Simulation summary

Ce3LaRb4S8 (R-3m, rhombohedral) was studied in r2SCAN+rVV10, where its energy above the hull (EAH) equals 0.0 meV atom⁻¹, its cohesive energy of the solid equals 4.97 eV per atom and its mass per unit volume equals 4.03 g/cc. Within r2SCAN+rVV10, C12H6N18ORb2 (C2/c, monoclinic) is found to have an elastic stiffness C46 of -2.4 GPa. CuZn13 (C2/m, monoclinic) was studied in r²SCAN, where its elastic stiffness C11 equals 137 GPa, its elastic stiffness C12 equals 84.6 GPa, its elastic stiffness C13 equals 74.7 GPa, its elastic stiffness C22 equals 114 GPa, its elastic stiffness C23 equals 85.7 GPa and its elastic stiffness C33 equals 115 GPa. Within r2SCAN+U, K5NpF9 (Cmc21) is found to have an energy above the hull (EAH) of 0.0 meV atom⁻¹ and a mass per unit volume of 3.89 g/cc. Cs2F4RbTl (P2/m, monoclinic) was studied in r²SCAN, where its Tl 6p PDOS per atom integrated over occupied states equals 0.5, its centroid of the occupied Tl 6p PDOS (E_VBM = 0) equals -2.42 eV, its F 2p PDOS per atom integrated over occupied states equals 5.8 and its centroid of the occupied F 2p PDOS (E_VBM = 0) equals -1.65 eV. Within HSE06, CdNpO6Sc (P-31c, trigonal) is found to have a calculated minimum vertical gap between the valence and conduction bands of 2.93 eV, a calculated SOC-corrected band gap of 2.58 eV and a calculated E_g^dir (with SOC) of 2.67 eV. Within r²SCAN, Sc6Sn2As (P-62m) is found to have a mass per unit volume of 4.80 g/cc. Rb2GaTiCl6 (C2/m) was studied in r2SCAN+U+rVV10 shifted to the HSE06 gap, where its long-wavelength limit of the optical refractive index n_∞ equals 1.87, its high-frequency dielectric constant equals 3.48, its real part of the complex refractive index at 589 nm equals 1.95, its birefringence in the long-wavelength limit equals 0.034, its optical anisotropy Δn (589 nm) equals 0.057 and its Abbe number V_d equals 12. Within r²SCAN, Y3Pt3Al (Cmcm) is found to have a width of the hyperbolic region of 0.00 eV and a mean imaginary part of the interband dielectric function from 800 to 2500 nm of 45. Within r2SCAN+rVV10, CaTe4Y3 (Cmmm, orthorhombic) is found to have an ε_2 at 0.5 eV excluding the intraband (Drude) term of 37, an ε_2 at 0.75 eV excluding the intraband (Drude) term of 6.9, an ε_2 at 1 eV excluding the intraband (Drude) term of 2.9, an ε_2 at 1.25 eV excluding the intraband (Drude) term of 2.1, an ε_2 at 1.5 eV excluding the intraband (Drude) term of 1.9 and an ε_2 at 2 eV excluding the intraband (Drude) term of 1.9. BaLaSb2Se6 (P21/c, monoclinic) was studied in r2SCAN + SOC, where its band gap E_g including spin-orbit coupling (r2SCAN) equals 0.75 eV. Within r²SCAN, Fe4Si7Zr4 (I4/mmm, tetragonal) is found to have a N(E_F) of 0.38 per eV per atom. Within r2SCAN+rVV10, Cl6Cs3InK2 (C2/m, monoclinic) is found to have a m_e*[010] of 0.55 m₀, an electron effective mass along c of 0.70 m₀ and an electron effective mass perpendicular to the bc plane of 6.8 m₀. Within r²SCAN, CrIrNi14 (Amm2, orthorhombic) is found to have a ρλ along the worst axis of 11.8 ×10⁻¹⁶ Ω m² and a spin polarization P of the electric current of 36 %. Within r2SCAN+rVV10, PtTe5Y6 (C2/m, monoclinic) is found to have a volume per atom of 29.0 Å3/atom. C15H22O2 (C2, monoclinic) was studied in r2SCAN+rVV10, where its C 2p PDOS per atom integrated over occupied states equals 2.9, its centroid of the occupied C 2p PDOS (E_VBM = 0) equals -4.45 eV, its H 1s PDOS per atom integrated over occupied states equals 0.7, its centroid of the occupied H 1s PDOS (E_VBM = 0) equals -4.64 eV, its O 2p PDOS per atom integrated over occupied states equals 4.6 and its centroid of the occupied O 2p PDOS (E_VBM = 0) equals -2.91 eV.